First-principles data

crystal & space group & system & theory & remark & result \\
\hline
Li$_{2}$PtH$_{6}$ (lithium hexahydridoplatinate(IV)) & Fm$\bar{3}$m, #225 & native platinum interstitial (Pt$_\text{i}$), host decomposition products as atomic reservoirs & r2SCAN with HSE06 band edges & further charges may be stable & E$_{form}$ (E$_{F}$ at midgap) 1.11 eV \\
6H-zinc selenide(10$\bar{1}$0) slab & P6$_{3}$mc, #186 & terminated by half a layer of ZnSe, with ZnSe beneath & r²SCAN & - & theoretical surface band gap 0.87 eV \\
Mg$_{8}$Pd(1 0 0) slab & I4/mmm, #139 & Mg-terminated, with 2 Mg beneath & r²SCAN & - & γ$_{surf}$ 0.74 J m⁻² \\
monoclinic strontium aluminate & - & neutral missing strontium atom (v$_\text{Sr}$), under Sr-rich growth conditions, 2a site at x = 0.25, y = 0.99, z = 0.49 & r²SCAN & - & defect formation energy 10.75 eV \\
Zn$_{2}$Ge$_{2}$AsP$_{3}$(1 0 0) slab & C2, #5 & terminated by half a layer of AsP, with ZnGe beneath, from the bulk band edges & r²SCAN & - & ionisation energy 5.38 eV \\
Ag$_{2}$MgSnS$_{4}$(0 0 1) slab & P$\bar{4}$2m, #111 & terminated by half a layer of Ag, with 2 S beneath, from the bulk band edges & r²SCAN & - & ionisation energy 5.40 eV \\
half-Heusler ScNiBi(1 1 1) slab & - & Bi-terminated, with Ni beneath, from the bulk band edges & r²SCAN & - & electron affinity 4.37 eV \\
α-quartz silica & - & substitutional nitrogen impurity at the oxygen site neighboring a substitutional phosphorus impurity at the silicon site (N$_\text{O}$–P$_\text{Si}$) & HSE & - & (1+/0) charge transition level above the VBM 1.65 eV; (1+/0) charge transition level below the CBM 6.14 eV \\